Computed values

Task: estimate the HSE12 result for monoclinic Mn₂As₂O₇(110) (C2/m, No. 12) (15.7 Å thick) (remark: not the ground state).
Answer: ionization potential 7.29 eV

Task: estimate the HSE result for hexagonal CaZnPH(112̄0) (P6₃mc, No. 186) (4.0 Å thick).
Answer: ionization potential 5.11 eV

Q: What does r²SCAN give for orthorhombic YTaN₂O(110) (Pmc2₁, No. 26) (12.5 Å thick)?
A: The ionization potential is 6.01 eV.

Task: estimate the r²SCAN result for tetragonal MgGeN₂(110) (I4̄2d, No. 122) (8.3 Å thick).
Answer: ionization potential 5.51 eV

Q: What does r2SCAN+SOC give for orthorhombic AuSn₄Sb₃(110) (Pmn2₁, No. 31) (12.0 Å thick)?
A: The ionization potential is 4.43 eV.

Task: estimate the DFT-LDA result for a sheet of tetragonal HgI₂ (I4₁/amd, No. 141) (layer number N = 1).
Answer: ionization potential 6.52 eV

Task: estimate the GGA-PBEsol result for the (010) surface of In3GaNAs3 (Cm) (10.1 Å film).
Answer: ionization potential 4.98 eV

Task: estimate the r²SCAN result for rhombohedral Hf₃N₄(112̄0) (R3̄m, No. 166) (6.8 Å thick).
Answer: ionization potential 3.94 eV